DFT results

crystal & symmetry & case & functional & result & measured \\
\hline
CsRbPtCl4Br2 & I-4m2 & - & HSEsol & second-order elastic constant C$_{33}$ 17.86 GPa; second-order elastic constant C$_{44}$ 8.23 GPa; ν$_H$ 0.255; speed of sound (longitudinal, polycrystalline) 2.214 km/s; polycrystalline transverse sound velocity 1.270 km/s; Θ$_D$ (elastic) 135.4 K & - \\
hafnium nickel zinc germanide HfNi$_4$Zn$_2$Ge & P4/mmm & - & GGA-PBEsol & second-order elastic constant C$_{33}$ 193.6 GPa; second-order elastic constant C$_{44}$ 84.68 GPa; ν$_H$ 0.361; speed of sound (longitudinal, polycrystalline) 4.888 km/s; polycrystalline transverse sound velocity 2.277 km/s; Θ$_D$ (elastic) 327.8 K & - \\
AlB2-type YB$_2$ & - & - & r²SCAN & second-order elastic constant C$_{33}$ 353.3 GPa; second-order elastic constant C$_{44}$ 167.2 GPa; ν$_H$ 0.142; speed of sound (longitudinal, polycrystalline) 8.658 km/s; polycrystalline transverse sound velocity 5.594 km/s; Θ$_D$ (elastic) 795.2 K & - \\
As1 B1 Ga2 P2 & I-4m2 & lattice parameters set to Al$_2$BP$_2$As values & GGA-PBEsol & second-order elastic constant C$_{33}$ 173.5 GPa; second-order elastic constant C$_{44}$ 69.28 GPa; ν$_H$ 0.231; speed of sound (longitudinal, polycrystalline) 6.245 km/s; polycrystalline transverse sound velocity 3.694 km/s; Θ$_D$ (elastic) 465.3 K & - \\
Ba1 Cl1 Sb1 Sr1 & R3m & - & HSE & second-order elastic constant C$_{33}$ 24.65 GPa; second-order elastic constant C$_{44}$ 8.64 GPa; ν$_H$ 0.367; speed of sound (longitudinal, polycrystalline) 2.689 km/s; polycrystalline transverse sound velocity 1.233 km/s; Θ$_D$ (elastic) 123.0 K & - \\
ordered Mg$_{0.4}$Hg$_{0.6}$S$_{0.8}$Se$_{0.2}$ & I-4m2 & - & r²SCAN & second-order elastic constant C$_{33}$ 65.20 GPa; second-order elastic constant C$_{44}$ 24.60 GPa; ν$_H$ 0.361; speed of sound (longitudinal, polycrystalline) 3.679 km/s; polycrystalline transverse sound velocity 1.716 km/s; Θ$_D$ (elastic) 195.7 K & - \\
ZrHfSi & I4/mmm & - & r²SCAN & second-order elastic constant C$_{33}$ 286.9 GPa; second-order elastic constant C$_{44}$ 79.26 GPa; ν$_H$ 0.283; speed of sound (longitudinal, polycrystalline) 5.047 km/s; polycrystalline transverse sound velocity 2.776 km/s; Θ$_D$ (elastic) 344.1 K & - \\
calcium selenide CaSe & P6$_3$/mmc & - & GGA-PBEsol & second-order elastic constant C$_{33}$ 117.6 GPa; second-order elastic constant C$_{44}$ 34.12 GPa; ν$_H$ 0.239; speed of sound (longitudinal, polycrystalline) 4.964 km/s; polycrystalline transverse sound velocity 2.907 km/s; Θ$_D$ (elastic) 325.1 K & - \\
Ta2Ag2C & R-3m & - & r²SCAN & second-order elastic constant C$_{33}$ 223.5 GPa; second-order elastic constant C$_{44}$ 48.89 GPa; ν$_H$ 0.367; speed of sound (longitudinal, polycrystalline) 4.190 km/s; polycrystalline transverse sound velocity 1.920 km/s; Θ$_D$ (elastic) 258.6 K & - \\
lithium calcium magnesium fluoride Li$_2$CaMgF$_6$ & R3 & - & GGA-PBEsol & second-order elastic constant C$_{33}$ 80.99 GPa; second-order elastic constant C$_{44}$ 35.82 GPa; ν$_H$ 0.254; speed of sound (longitudinal, polycrystalline) 5.896 km/s; polycrystalline transverse sound velocity 3.384 km/s; Θ$_D$ (elastic) 502.0 K & - \\
Co$_2$Ga$_2$Sn intermetallic & P-3m1 & - & HSE & second-order elastic constant C$_{33}$ 299.9 GPa; second-order elastic constant C$_{44}$ 50.06 GPa; ν$_H$ 0.312; speed of sound (longitudinal, polycrystalline) 5.224 km/s; polycrystalline transverse sound velocity 2.728 km/s; Θ$_D$ (elastic) 371.6 K & - \\
ZrTlAl$_2$ intermetallic & P4/mmm & - & HSEsol+SOC & second-order elastic constant C$_{33}$ 158.6 GPa; second-order elastic constant C$_{44}$ 42.16 GPa; ν$_H$ 0.354 & - \\
C1 Si1 & P3m1 & - & LDA & second-order elastic constant C$_{33}$ 554.3 GPa; second-order elastic constant C$_{44}$ 131.2 GPa; ν$_H$ 0.178; speed of sound (longitudinal, polycrystalline) 11.92 km/s; polycrystalline transverse sound velocity 7.463 km/s; Θ$_D$ (elastic) 1122 K & C1 Si1 (P63mc): longitudinal speed of sound = 12.13 km/s (ceramic, pressureless sintered Enhanced Hexoloy, residual porosity, density 3.156 g/cm3, ultrasonic); C1 Si1 (phase not stated): transverse speed of sound = 7.27 km/s, Debye temperature = 1200 K (298 K); C1 Si1 (α (mainly 6H), P63mc): Poisson's ratio = 0.16 (ceramic, hot-pressed, Al-based sintering aid, ultrasonic wave speeds) \\
Sc$_3$Pt$_2$Ag intermetallic & P4/mmm & - & r²SCAN & second-order elastic constant C$_{33}$ 165.0 GPa; second-order elastic constant C$_{44}$ 48.62 GPa; ν$_H$ 0.340; speed of sound (longitudinal, polycrystalline) 4.342 km/s; polycrystalline transverse sound velocity 2.138 km/s; Θ$_D$ (elastic) 270.1 K & - \\
Mo$_4$IrRhNi$_2$ intermetallic & P4/mmm & - & GGA-PBEsol & second-order elastic constant C$_{33}$ 426.5 GPa; second-order elastic constant C$_{44}$ 165.2 GPa; ν$_H$ 0.312; speed of sound (longitudinal, polycrystalline) 6.113 km/s; polycrystalline transverse sound velocity 3.195 km/s; Θ$_D$ (elastic) 445.7 K & - \\
rubidium indium sulfide RbInS$_2$ & R-3m & lattice parameters set to RbRhS$_2$ values & GGA-PBEsol & second-order elastic constant C$_{33}$ 161.3 GPa; second-order elastic constant C$_{44}$ 59.34 GPa; ν$_H$ 0.351; speed of sound (longitudinal, polycrystalline) 5.502 km/s; polycrystalline transverse sound velocity 2.634 km/s; Θ$_D$ (elastic) 322.7 K & - \\
B2 In1 N1 Sb2 & P3m1 & - & r²SCAN & second-order elastic constant C$_{33}$ 223.8 GPa; second-order elastic constant C$_{44}$ 48.22 GPa; ν$_H$ 0.233; speed of sound (longitudinal, polycrystalline) 5.444 km/s; polycrystalline transverse sound velocity 3.211 km/s; Θ$_D$ (elastic) 406.9 K & - \\
scandium iridium palladium silicide Sc$_2$Ir$_3$PdSi$_4$ & P-4m2 & lattice parameters set to La$_2$Ir$_3$PdSi$_4$ values & GGA-PBEsol & second-order elastic constant C$_{33}$ 179.4 GPa; second-order elastic constant C$_{44}$ 31.07 GPa; ν$_H$ 0.382; speed of sound (longitudinal, polycrystalline) 4.157 km/s; polycrystalline transverse sound velocity 1.815 km/s; Θ$_D$ (elastic) 235.2 K & - \\
Mo2Co & I4/mcm & - & GGA-PBEsol & second-order elastic constant C$_{33}$ 469.8 GPa; second-order elastic constant C$_{44}$ 135.0 GPa; ν$_H$ 0.316; speed of sound (longitudinal, polycrystalline) 6.600 km/s; polycrystalline transverse sound velocity 3.421 km/s; Θ$_D$ (elastic) 477.4 K & - \\
HfMn2As2 & I4/mmm & - & HSE & second-order elastic constant C$_{33}$ 322.4 GPa; second-order elastic constant C$_{44}$ 71.54 GPa; ν$_H$ 0.325; speed of sound (longitudinal, polycrystalline) 5.419 km/s; polycrystalline transverse sound velocity 2.761 km/s; Θ$_D$ (elastic) 377.6 K & - \\
lithium tin bromide Li$_2$SnBr$_6$ & P-31m & - & r2SCAN+D3(BJ) & second-order elastic constant C$_{33}$ 21.34 GPa; second-order elastic constant C$_{44}$ 3.32 GPa; ν$_H$ 0.268 & - \\
Bi1 Br1 Se1 & P6$_3$mc & - & r2SCAN+D3(BJ) & second-order elastic constant C$_{33}$ 24.91 GPa; second-order elastic constant C$_{44}$ 8.62 GPa; ν$_H$ 0.269 & - \\
HfZr4Hg & P4/mmm & on the lattice of HfZr4Zn & r²SCAN & second-order elastic constant C$_{33}$ 129.6 GPa; second-order elastic constant C$_{44}$ 67.95 GPa; ν$_H$ 0.389; speed of sound (longitudinal, polycrystalline) 3.928 km/s; polycrystalline transverse sound velocity 1.673 km/s; Θ$_D$ (elastic) 202.1 K & - \\
platinum selenide Pt$_3$Se$_2$ & R32 & - & HSEsol & second-order elastic constant C$_{33}$ 250.0 GPa; second-order elastic constant C$_{44}$ 18.97 GPa; ν$_H$ 0.391; speed of sound (longitudinal, polycrystalline) 3.730 km/s; polycrystalline transverse sound velocity 1.577 km/s; Θ$_D$ (elastic) 202.1 K & - \\
titanium molybdenum carbide Ti$_3$MoC$_4$ & R-3m & - & GGA-PBEsol & second-order elastic constant C$_{33}$ 533.0 GPa; second-order elastic constant C$_{44}$ 219.3 GPa; ν$_H$ 0.213; speed of sound (longitudinal, polycrystalline) 9.722 km/s; polycrystalline transverse sound velocity 5.871 km/s; Θ$_D$ (elastic) 898.9 K & - \\
lanthanum nickel nitride La$_3$NiN$_3$ & P4/mmm & - & GGA-PBEsol & second-order elastic constant C$_{33}$ 295.5 GPa; second-order elastic constant C$_{44}$ 35.13 GPa; ν$_H$ 0.307; speed of sound (longitudinal, polycrystalline) 5.332 km/s; polycrystalline transverse sound velocity 2.816 km/s; Θ$_D$ (elastic) 364.2 K & - \\
ZrVCu2Si4 & P4mm & - & GGA-PBEsol & second-order elastic constant C$_{33}$ 230.8 GPa; second-order elastic constant C$_{44}$ 124.2 GPa; ν$_H$ 0.225; speed of sound (longitudinal, polycrystalline) 7.152 km/s; polycrystalline transverse sound velocity 4.263 km/s; Θ$_D$ (elastic) 586.3 K & - \\
cesium magnesium iridium chloride CsMgIrCl$_6$ & P312 & - & vdW-DF-cx & second-order elastic constant C$_{33}$ 31.14 GPa; second-order elastic constant C$_{44}$ 7.63 GPa; ν$_H$ 0.332; speed of sound (longitudinal, polycrystalline) 3.101 km/s; polycrystalline transverse sound velocity 1.555 km/s; Θ$_D$ (elastic) 168.5 K & - \\
As1 Lu1 O3 & R3m & - & GGA-PBEsol & second-order elastic constant C$_{33}$ 74.12 GPa; second-order elastic constant C$_{44}$ 20.36 GPa; ν$_H$ 0.360; speed of sound (longitudinal, polycrystalline) 4.311 km/s; polycrystalline transverse sound velocity 2.014 km/s; Θ$_D$ (elastic) 265.8 K & - \\
C1 Ge3 Si3 Zr1 & P3m1 & - & GFN1-xTB (tight binding) & second-order elastic constant C$_{33}$ 172.0 GPa; second-order elastic constant C$_{44}$ 15.24 GPa; ν$_H$ 0.351; speed of sound (longitudinal, polycrystalline) 5.601 km/s; polycrystalline transverse sound velocity 2.680 km/s; Θ$_D$ (elastic) 325.8 K & - \\
TiZnGa intermetallic & P6$_3$/mmc & - & HSE12s & second-order elastic constant C$_{33}$ 231.6 GPa; second-order elastic constant C$_{44}$ 88.29 GPa; ν$_H$ 0.218; speed of sound (longitudinal, polycrystalline) 5.927 km/s; polycrystalline transverse sound velocity 3.558 km/s; Θ$_D$ (elastic) 472.9 K & - \\
copper tantalum antimonide CuTa$_2$Sb$_3$ & P-4m2 & - & GGA-PBEsol & second-order elastic constant C$_{33}$ 263.8 GPa; second-order elastic constant C$_{44}$ 85.93 GPa; ν$_H$ 0.261; speed of sound (longitudinal, polycrystalline) 4.679 km/s; polycrystalline transverse sound velocity 2.662 km/s; Θ$_D$ (elastic) 328.8 K & - \\